Calculated properties

| compound | space group | system | experiment | method | remark | result |
|---|---|---|---|---|---|---|
| BrC<sub>9</sub>Si<sub>10</sub> | P3m1 | dopant pair: middle | - | DFT (PBEsol) | - | theoretical width of the largest electronic gap close to E<sub>F</sub> 0.751 eV; theoretical energy gap between occupied and unoccupied states 0.077 eV |
| barium titanium oxide | P2<sub>1</sub>/m | Y atom occupying a Ba lattice site (Y<sub>Ba</sub>), 1 out of 6 | - | r2SCAN+D3(BJ)-ATM | - | ΔE<sub>sub</sub> 0.22 eV |
| ITeV | P2<sub>1</sub>/m | 2D sheet, 2-layer | - | HSEsol | - | highest spin magnetic moment among all atomic sites 2.225 Bohr magnetons |
| magnesium germanium phosphide | I-42d | Ag atom occupying a Mg lattice site (Ag<sub>Mg</sub>), Ag doping level: 10% | undoped MgGeP2 (sphalerite, F-43m): band gap = 2.0 eV | DD-r2SCANH | - | theoretical width of the largest electronic gap close to E<sub>F</sub> 1.302 eV; total magnetic moment per cell 1 Bohr magnetons; highest spin magnetic moment among all atomic sites 0.119 Bohr magnetons |
| Hf<sub>2</sub>NiPdSi<sub>4</sub> | Pm | neutral Pd antisite on the Si site (Pd<sub>Si</sub>) (site 3 of 4), 32-atom simulation cell | - | r2SCAN+rVV10 | - | DOS near E<sub>F</sub> (about ±0.4 eV) 0.446 states/eV per atom |
| Ga<sub>2</sub>Pd<sub>4</sub>ScZr | P-6m2 | - | - | DFT (PBEsol) | - | DOS near E<sub>F</sub> (about ±0.4 eV) 0.559 states/eV per atom |
| Cl<sub>4</sub>Cs<sub>2</sub>F<sub>2</sub>Mn | I4/mmm | - | - | r2SCAN+rVV10 | doubtful | hole effective mass (harmonic mean over directions) 1.831 m_e |
| S<sub>3</sub>SrY<sub>2</sub> | P-3m1 | - | - | HSE12s | - | DOS near E<sub>F</sub> (about ±0.4 eV) 0.270 states/eV per atom |